Computed values

Calculations on MgZn2-type LuOs2 (J ⟂ [0001] within the (11-20) surface plane, single crystal, Fuchs-Sondheimer-type diffuse surfaces with p = 0) with r2SCAN + a Boltzmann size-effect model (remark: not checked against measurements; its bulk resistivity comes from a calculation that missed its lab check; the mean free path is too short for Boltzmann transport to be reliable) yield a line resistivity at 295 K (5 nm CD, aspect ratio 1) of 147 micro-ohm cm, a line resistivity at 295 K (10 nm CD, aspect ratio 1) of 131 micro-ohm cm and a line resistivity at 295 K (20 nm CD, aspect ratio 1) of 124 micro-ohm cm. With r2SCAN + a Boltzmann size-effect model, we obtain for SnP (space group I4mm) ((101) top surface, current along [010], single crystal with fully diffuse surfaces) (remark: not checked against measurements; its bulk resistivity comes from a calculation that missed its lab check) a line resistivity at 295 K (5 nm CD, aspect ratio 1) of 23.9 micro-ohm cm, a line resistivity at 295 K (10 nm CD, aspect ratio 1) of 15.0 micro-ohm cm and a line resistivity at 295 K (20 nm CD, aspect ratio 1) of 10.3 micro-ohm cm. Calculations on LaOs2Si2 (space group I4/mmm) ((100)-oriented single crystal, current direction [010], completely diffuse boundary scattering at the surfaces) with r2SCAN + a Boltzmann size-effect model (remark: not checked against measurements; its bulk resistivity comes from a calculation that missed its lab check) yield a line resistivity at 295 K (5 nm CD, aspect ratio 1) of 79.5 micro-ohm cm, a line resistivity at 295 K (10 nm CD, aspect ratio 1) of 52.6 micro-ohm cm and a line resistivity at 295 K (20 nm CD, aspect ratio 1) of 38.9 micro-ohm cm. With RPBE + a Boltzmann size-effect model, we obtain for CsCl-type MgRh (single-crystalline, specularity parameter p = 0, average over crystal orientations) (remark: not checked against measurements; its bulk resistivity comes from a calculation that missed its lab check) a line resistivity at 295 K (5 nm CD, aspect ratio 1) of 20.9 micro-ohm cm, a line resistivity at 295 K (10 nm CD, aspect ratio 1) of 12.9 micro-ohm cm, a line resistivity at 295 K (20 nm CD, aspect ratio 1) of 8.84 micro-ohm cm and a line resistivity at 295 K (50 nm CD, aspect ratio 1) of 6.42 micro-ohm cm.